* SnSiO$_4$ (Cmmm), (010) surface plane, 6.5 Å thick: PBE E$_{surf}$ 0.88 J m-2
* HfNi2Si2 (I4/mmm), (100) surface, 3.8 Å film: revPBE E$_{surf}$ 2.07 J m-2
* NiPt (C2/m), (100) surface plane, 4.4 Å thick: PBEsol (remark: doubtful: it includes the strain energy of another functional's geometry) E$_{surf}$ 2.35 J m-2
* hessite (silver telluride), (001) surface plane, 3.9 Å thick: PBE E$_{surf}$ 0.19 J m-2
* ZnTe (F-43m), (110) surface, 8.7 Å film: LDA E$_{surf}$ 0.47 J m-2 [observed: surface energy = 0.56 J/m² ((110) face, fracture energy, fracture experiments)]
* MgZnO2 (R-3m), (11-20) surface, 9.0 Å film: PBE (remark: doubtful: it includes the strain energy of another functional's geometry) E$_{surf}$ 1.69 J m-2
* ScInN$_2$ (R-3m), (11-20) surface plane, 4.9 Å thick: PBE E$_{surf}$ 2.14 J m-2
* delafossite copper indium oxide, (11-20) surface plane, 8.4 Å thick: MACE-MPA-0+D3(BJ) (machine-learned potential) E$_{surf}$ 1.13 J m-2
* OsCoSb$_4$ (P2/m), (110) surface plane, 5.6 Å thick: PET-OMat-S (machine-learned potential) E$_{surf}$ 0.49 J m-2
* NiAl (nickel monoaluminide) (C2/m), (100) surface plane, 16.0 Å thick: SevenNet-0 (machine-learned potential) E$_{surf}$ 1.88 J m-2
* Pd$_2$Ni$_3$ (Immm), (001) surface plane, 6.8 Å thick: MEAM (force field) E$_{surf}$ 1.82 J m-2
* RuNiAl$_4$ (R-3m), (11-20) surface plane, 8.1 Å thick: LDA (remark: doubtful: it includes the strain energy of another functional's geometry) E$_{surf}$ 1.64 J m-2
* InGaPAs (P3m1), (11-20) surface, 4.1 Å film: PET-MAD-S 1.6+D3(BJ) (machine-learned potential) E$_{surf}$ 0.58 J m-2
* MoPt2-type VPt$_2$, (010) surface plane, 9.5 Å thick: MEAM (force field) E$_{surf}$ 2.70 J m-2
* NiCuAl (P3m1), (11-20) surface, 5.4 Å film: EAM (force field) E$_{surf}$ 1.54 J m-2
* zinc-blende aluminum phosphide, (110) surface plane, 7.8 Å thick: LDA E$_{surf}$ 1.07 J m-2
* PdNiSi$_2$ (Pmn2$_1$), (010) surface plane, 10.7 Å thick: vdW-DF2 (remark: doubtful: it includes the strain energy of another functional's geometry) E$_{surf}$ 1.12 J m-2
* NaLaO$_2$ (sodium lanthanum oxide) (I4$_1$/amd), (110) surface plane, 6.8 Å thick: CHGNet 0.3.0 (machine-learned potential) E$_{surf}$ 0.90 J m-2
* Zn2SiO4 (I-42d), (110) surface, 7.5 Å film: PBE (remark: doubtful: it includes the strain energy of another functional's geometry) E$_{surf}$ 0.90 J m-2
* TiTaC (Imma), (110) surface, 6.5 Å film: PET-OMAD-S (machine-learned potential) E$_{surf}$ 2.33 J m-2
* PdTe$_2$ (palladium ditelluride) (Pa-3), (111) surface plane, 11.4 Å thick: r2SCAN E$_{surf}$ 0.51 J m-2
* ZrOs$_2$ (P6$_3$/mmc), (10-10) surface plane, 13.4 Å thick: r2SCAN E$_{surf}$ 2.92 J m-2
* TaNbN$_2$ (Imm2), (100) surface plane, 8.8 Å thick: PBE (remark: doubtful: it includes the strain energy of another functional's geometry) E$_{surf}$ 3.17 J m-2
* MgF2 (Pa-3), (001) surface, 4.9 Å film: SevenNet-l3i5 (machine-learned potential) E$_{surf}$ 0.67 J m-2
* In2AlP2As (P3m1), (11-20) surface, 8.2 Å film: RPBE (remark: doubtful: it includes the strain energy of another functional's geometry) E$_{surf}$ 0.43 J m-2
* NbAs (I41md), (110) surface, 4.9 Å film: PBEsol E$_{surf}$ 1.82 J m-2
* Ba$_2$S$_3$ (I4$_1$md), (110) surface plane, 4.3 Å thick: PBEsol (remark: doubtful: it includes the strain energy of another functional's geometry) E$_{surf}$ 0.33 J m-2
* NiPdGe$_2$ (Pmn2$_1$), (100) surface plane, 7.0 Å thick: PBEsol E$_{surf}$ 1.49 J m-2
* CsNa$_3$O$_2$ (C2/m), (100) surface plane, 13.4 Å thick: PBEsol E$_{surf}$ 0.24 J m-2
* Ca$_2$Au$_2$Pb (P4/mbm), (100) surface plane, 7.9 Å thick: PET-OMAD-S (machine-learned potential) E$_{surf}$ 0.77 J m-2
* wolframite-type scandium tantalate, (001) surface plane, 10.3 Å thick: PBE E$_{surf}$ 1.25 J m-2
* RuSe$_2$ (ruthenium diselenide) (Pa-3), (001) surface plane, 5.9 Å thick: r2SCAN (remark: doubtful: it includes the strain energy of another functional's geometry) E$_{surf}$ 1.04 J m-2